r2SCAN+U run on MnAl2AsO8 (space group #65) finished: width of the hyperbolic region = 0.00 eV, mean imaginary part of the interband dielectric function from 800 to 2500 nm = 2.5
r2SCAN meta-GGA run on ErOs2 (space group P63/mmc) finished: width of the hyperbolic region = 0.00 eV, mean imaginary part of the interband dielectric function from 800 to 2500 nm = 49
r2SCAN+rVV10 run on Sn6As2Te3Se (space group #12) finished: width of the hyperbolic region = 0.00 eV, mean imaginary part of the interband dielectric function from 800 to 2500 nm = 25
r2SCAN meta-GGA run on Ca3MgAl8 (space group #160) finished: width of the hyperbolic region = 0.00 eV, mean imaginary part of the interband dielectric function from 800 to 2500 nm = 37